Simulation summary

## a-InGaZnO4 at a low density of 5.24 g/cm³, O atom (bonded to 2 In, 1 Ga and 1 Zn; 2.79 Å from the defect) at an O vacancy (charge +2; the missing O was bonded to 2 In and 2 Zn; nearest metals Zn at 2.3 Å, In at 2.5 Å, Zn at 3.1 Å, Ga at 3.3 Å and In at 3.3 Å)
LAK on r²SCAN geometries results
remark: such values missed their lab check; a learned potential made the glass
¹⁷O NMR quadrupolar coupling parameter C_Q: -1.62 MHz

## the gas-phase reaction CoCp(CO)2 + C6H5OH → Co(OC6H5)(CO)2 + CpH, second reactant: a molecular model of a phenolic hydroxyl; surface modeled: an oxidised carbon mask, or a resist
r²SCAN-D4//ωB97X-D3(BJ) results
remark: not checked against measurements; the saddle lies below the separated products
transition-state enthalpy relative to the separated reactants at 298 K for the triplet pathway: 116.3 kJ mol⁻¹